Crystal & Space group & System & Theory & Density of states within about 0.4 eV of the Fermi energy [states/eV per atom] \\
\hline
Ti$_3$In & Pm$\bar{3}$m, No. 221 & neutral indium on the titanium site (In$_{Ti}$), supercell of 32 atoms & DFT-PBEsol & 1.290 \\
FeAsSb & P2/m, No. 10 & - & DFT-r2SCAN & 0.383 \\
dizirconium silicide & I4/mcm, No. 140 & nickel on the zirconium site (Ni$_{Zr}$), substitution level 1/16 & HSEsol & 0.475 \\
La$_2$PTe & R$\bar{3}$m, No. 166 & neutral tellurium vacancy defect (Vac$_{Te}$), supercell of 28 atoms & DFT-r2SCAN & 0.514 \\